| formula | system | method | remark | result |
|---|---|---|---|---|
| bare Cu(100) surface | ordered monolayer of the phosphonic acid C10H6F17O3P (R-PO(OH)2 → RPO3H* + ½ H2, R = 1H,1H,2H,2H-perfluorodecyl), 2.63 molecules/nm², 1 per cell | rev-vdW-DF2 | - | total number of gauche linkages in the tails 0 per cell; avg. no. of bonds to substrate 3 per molecule; average distance from the adsorbate's O to the surface Cu atoms it is bonded to 2.16 Å |
| adsorbate-free monoclinic HfO2(-111) surface | ordered monolayer of the thiol C11H24OS (R-SH → RS* + H*, R = 11-hydroxyundecyl, H* on a surface anion), 4.58 molecules/nm², 2 per cell | rev-vdW-DF2 | protons moved, so the layer isn't quite the equation's product | total number of gauche linkages in the tails 0 per cell; avg. no. of bonds to substrate 1 per molecule; average distance from the adsorbate's S to the surface Hf atoms it is bonded to 2.76 Å |
| clean α-Al2O3(0001) surface | ordered monolayer of the alcohol C12H26O (R-OH → RO* + H*, R = dodecyl, H* on a surface anion), 3.41 molecules/nm², 2 per cell | rev-vdW-DF2 | - | total number of gauche linkages in the tails 0 per cell; avg. no. of bonds to substrate 1 per molecule; average distance from the adsorbate's O to the surface Al atoms it is bonded to 1.72 Å |